Computed values

Q: What does RPBE ΔSCF on r2SCAN+rVV10 geometries give for a Se atom (bonded to 2 H, and to Ti of the surface) of intact adsorbed H2Se on clean (100)-oriented TiN surface (coverage 0.86 per nm²) (remark: its lab check passed, but had no case like this; its calibration, in a metal, may not carry over)?
A: The core-level Se 3d5/2 binding energy (from the Fermi level, calibrated to one measured line) is 56.61 eV.